Calculated properties

Formula; Space group; System; Method; Remark; Principal ¹⁷⁷Hf hyperfine value (smallest in size) [MHz]; Principal ¹⁷⁷Hf hyperfine value (middle in size) [MHz]; Principal ¹⁷⁷Hf hyperfine value (largest in size) [MHz]
monoclinic HfO2; P2_1/c; Al–W complex (Al_Hf–W_Hf), charge -2, spin 3/2, about C1 symmetry, nucleus: Hf with 7 O at 1.99 to 2.29 Å, 3.83 Å from the atom with the most spin; HSE06; "hardly checked against measurements for such a metal; the isotropic part lacks core polarization"; 4.92; 5.77; 6.12